Manganese dissolved at low concentration in tetragonal Hf$_{2}$N (P4$_{2}$/mnm) was studied in DFT-r2SCAN, where its Mn solution energy E$_{sol}$ equals 1.85 eV, its solution energy of Mn at the solubility limit equals 2.08 eV and its volume change per Mn solute atom equals -4.4 Å3.
Within DFT-r2SCAN, manganese dissolved at low concentration in rhombohedral Ti$_{5}$Al$_{2}$C$_{3}$ (R-3m) is found to have a Mn solution energy E$_{sol}$ of 0.58 eV, a solution energy of Mn at the solubility limit of 0.76 eV and a volume change per Mn solute atom of 0.8 Å3.